Compound	System	Method	Smallest bond length d(Co–Si) [angstrom]	Distance from Co to its farthest bonded Si neighbor [angstrom]	Substrate–adsorbate bond distance d(Co–Ti) [angstrom]
bare CoSi2(111), ending in a Si-Co-Si trilayer	surface Co atom (bonded to 7 Si, and to Ti of the adsorbate; 0.7 Å below the adsorbate-free surface's top heavy atom) beside intact adsorbed Ti(OMe)4, coverage 0.91 per nm²	r²SCAN+rVV10	2.27	2.34	2.48